DFT results

r2SCAN+rVV10 predicts that the reaction Hf(NMe2)4 → C8H23HfN4* + H* (by C-H scission; Hf(NMe2)4 = tetrakis(dimethylamido)hafnium) at a full inhibitor layer of 2,2,6,6-tetramethyl-3,5-heptanedione (enol) (bound by Hthd → C11H19O2* + ½ H2; 1.9 per nm²), less one molecule per cell, on pristine Ru(0001) (cell footprint 1.57 nm²) has a Bader charge of the reacting Ru atom at the transition state of 0.06 e, a Bader charge of the reacting C atom at the transition state of 0.34 e and a Bader charge of the reacting H atom at the transition state of -0.12 e.